First-principles data

Formula & Space group & Case & Theory & Result \\
\hline
TaSiC2 & Pmm2 & - & r2SCAN meta-GGA & atomic volume 11.6 Å^3/atom \\
ZnSnS & Cmcm & at 1 GPa & optB88-vdW & D(E) averaged from about 0.2 eV below to about 0.2 eV above E_F 0.212 states/eV per atom \\